DFT results

low-density a-InGaZnO4 (ρ = 5.53 g/cm³), O atom (bonded to 3 In and 1 Zn at 2.08 to 2.18 Å), pristine structure from quench run 5 | r²SCAN with semicore states (remark: such values missed their lab check; a learned potential made the glass) | ¹⁷O NMR quadrupolar coupling parameter C_Q: 1.41 MHz